First-principles data

- Au3 Pt4 in R3̄m, Pd dopant on a Pt site (site 1 of 2), 25% Pd: r2SCAN N(E) within ~0.4 eV of EF 0.953 states/eV per atom
- (112̄0)-oriented O3 Sc1 V1 surface in R3̄, 10.3 Å film: HSE06 net magnetic moment μ 0.4 μB/atom